First-principles data

Compound & Space group & Case & Method & Result \\
\hline
Ta$_{4}$Al$_{2}$CN & P$\bar{3}$m1 & O$_{N}$, substitution level 1/4 & DFT-r2SCAN & lattice parameter a 3.011 Å; c lattice constant 14.28 Å; average nearest-neighbor distance at the 6-coordinate dopant site 2.256 Å; volumetric strain based on volume per atom 0.110 % \\
SrMg4Ge3 & P4/mmm & - & DFT-r2SCAN & lattice parameter a 4.538 Å; c lattice constant 8.776 Å; density 3.700 g/cm3; mean NN distance 2.781 Å; average nearest-neighbor distance around Sr (CN = 16) 3.526 Å \\
Pd3As & P1 & - & DFT-r2SCAN & lattice parameter a 4.838 Å; lattice constant b 7.516 Å; c lattice constant 7.516 Å \\
titanium(III) oxide (Ti$_{2}$O$_{3}$) & Immm & N$_{O}$ (site 1 of 2), substitution level 1/27 & DFT-r2SCAN & lattice parameter a 2.963 Å; lattice constant b 3.926 Å; c lattice constant 9.072 Å; average nearest-neighbor distance at the 4-coordinate dopant site 1.961 Å; volumetric strain based on volume per atom 0.477 % \\
LaCuAlSi$_{2}$ & I$\bar{4}$m2 & - & DFT-r2SCAN & lattice parameter a 4.122 Å; c lattice constant 10.68 Å \\
W$_{3}$O$_{8}$ & P2/c & - & DFT-r2SCAN & lattice parameter a 5.049 Å; lattice constant b 5.744 Å; c lattice constant 10.47 Å \\
Al$_{4}$N$_{2}$PAs & P3m1 & - & DFT-r2SCAN & lattice parameter a 3.525 Å; c lattice constant 11.52 Å; density 3.241 g/cm3; mean NN distance 2.050 Å; minimum nearest-neighbour distance 1.859 Å \\
Hf$_{3}$ZrBi$_{2}$As$_{2}$ & P3m1 & P$_{As}$ (next to 6 Hf), substitution level 1/8 & DFT-r2SCAN & lattice parameter a 3.935 Å; c lattice constant 13.40 Å; average nearest-neighbor distance at the 6-coordinate dopant site 2.545 Å; volumetric strain based on volume per atom -0.599 % \\